Calculated properties

bare Mo(110), Mo(CO)6 adsorbed, 1.12 nm² cell by r²SCAN+rVV10 (remark: the adsorbed molecule has a nearly broken bond) => d(C_ads–Mo_surf), shortest 2.02 Å, d(O_ads–Mo_surf), shortest 2.12 Å, shortest Mo_mol···Mo_surf contact 2.97 Å, maximum Mo-C bond elongation upon adsorption 22 %, Bader net charge of the adsorbate -3.18 e